Computed values

Task: estimate the LDA result for Cd6SeSTe4 (space group P3) (+1.2% [1-100] uniaxial strain) (remark: doubtful: the gap is so narrow that the bands may be inverted).
Answer: reciprocal of the direction-averaged inverse hole effective mass 0.134 m₀

Task: estimate the r2SCAN+rVV10 result for Sc$_{2}$Ge$_{2}$Te$_{5}$ (space group P$\bar{3}$m1, trigonal) (-1% biaxial strain in the (11-20) plane) (remark: doubtful).
Answer: reciprocal of the direction-averaged inverse hole effective mass 0.495 m₀

Task: estimate the GGA-PBEsol result for CuInW$_{2}$O$_{8}$ (space group C2/c, monoclinic) (+6.75% shear strain between [001] and [010]).
Answer: reciprocal of the direction-averaged inverse hole effective mass 1.461 m₀, E(ε) − E(0) 10.74 meV/atom and shear stress τ 4.388 GPa

Q: What does r²SCAN give for Y$_{2}$HfSiO$_{7}$ (space group Cm, monoclinic) (remark: doubtful)?
A: The reciprocal of the direction-averaged inverse hole effective mass is 4.397 m₀.

Q: What does WC give for Zr$_{3}$Si$_{3}$N$_{8}$ (space group R$\bar{3}$m, rhombohedral)?
A: The reciprocal of the direction-averaged inverse hole effective mass is 0.626 m₀.

Task: estimate the GLLB-SC result for ordered Ga$_{0.5}$Al$_{0.5}$N (space group P3m1, trigonal) (+2% biaxial strain in the (0001) plane, other dimensions held).
Answer: reciprocal of the direction-averaged inverse hole effective mass 0.629 m₀

Task: estimate the r2SCAN+rVV10 result for ordered AlIn$_{0.5}$Ga$_{0.5}$S$_{3}$ (space group R3, rhombohedral).
Answer: reciprocal of the direction-averaged inverse hole effective mass 0.671 m₀

Task: estimate the revPBE result for Sr$_{2}$ScS$_{3}$F (space group I4mm, tetragonal) (remark: doubtful).
Answer: reciprocal of the direction-averaged inverse hole effective mass 0.635 m₀